compound, case, method, remark, result
Fe dopant on the Zn sublattice at the (21-30)-plane 180° domain wall in wurtzite ZnO, "IDB* domain wall, kink-to-kink distance 2½ cells, step carried by the kinks already present, charge state q = +1, planar defect density of 1 per 89 Å² of wall", LDA on r²SCAN+rVV10 geometries, "not checked against measurements; uncorrected for its images' field, which can attract the wall", "barrier to the wall stepping through the defect in the more favourable direction 0.514 eV; energy barrier for the domain wall to step through the defect in the harder direction 0.516 eV; overall migration barrier of the domain wall past the defect in the easier direction 0.604 eV; ΔE_barrier for the DW to pass the defect, overall, harder direction 0.604 eV"
Sc dopant on the Ga sublattice at the (11-20)-plane 180° domain wall in wurtzite GaN, "armchair inversion domain boundary, defect charge state 0, one defect per 114 Å² of wall area, wall kept planar as it moves", LDA on r²SCAN+rVV10 geometries, not checked against measurements, "barrier to the wall stepping through the defect in the more favourable direction 2.071 eV; energy barrier for the domain wall to step through the defect in the harder direction 2.071 eV; overall migration barrier of the domain wall past the defect in the easier direction 2.428 eV; ΔE_barrier for the DW to pass the defect, overall, harder direction 2.437 eV; energy barrier for moving the defect-free domain wall over the same wall area 2.277 eV"
Y in place of Zr at the 180° domain wall on (010) in polar orthorhombic (Pca21) ZrO2, "with the tetragonal pattern kept and the polar layers in register, charge -1, defect at (0, 0, 0) of the non-polar parent's cell, one defect per 54 Å² of wall, wall moving with oxygen staying in its cation tetrahedron", LDA on r²SCAN+rVV10 geometries, "not checked against measurements; uncorrected for its images' field, which can attract the wall; may be far too low, as this method favours a form midway through the step", barrier to the wall stepping through the defect in the more favourable direction 0.044 eV; energy barrier for the domain wall to step through the defect in the harder direction 0.233 eV
W impurity replacing Hf at the 180° DW on (100) in the polar o-phase (Pca2_1) of HfO₂, "tetragonal order retained and polar layers in registry across the DW, defect charge +2, site (0, 0, 0) of the nonpolar reference cell, 1 defect/51 Å² of DW, DW propagation by intra-tetrahedral O displacement", LDA on r²SCAN+rVV10 geometries, "not checked against measurements; the fixed cell favours places midway through a step; depends on the cell's width; uncorrected for its images' field, which can attract the wall", "barrier to the wall stepping through the defect in the more favourable direction 0.650 eV; energy barrier for the domain wall to step through the defect in the harder direction 0.653 eV; overall migration barrier of the domain wall past the defect in the easier direction 0.650 eV; ΔE_barrier for the DW to pass the defect, overall, harder direction 0.653 eV"